DFT results

ZrTiTe3 (P2_1/m) was studied in r2SCAN+rVV10, where its volume equals 26.7 Å³/atom.
Within DFT-HSE06, YAlN2 (Pmc2_1) is found to have a volume of 13.8 Å³/atom.
Within HSEsol, Hg27TeS26 (F-43m) is found to have a volume of 25.3 Å³/atom.
PrTiN2 (Pmmn) was studied in DFT-r2SCAN, where its volume equals 13.7 Å³/atom.